DFT results

Q: What does PBEsol+D3 give for a neutral arsenic vacancy (site 3 of 5) in ordered In₀.₂Ga₀.₈As [Cm, no. 8] (periodic cell with 30 atoms) (remark: doubtful)?
A: The net spin moment of the cell is 0.333 μB and the largest spin moment on one atom is 0.029 μB.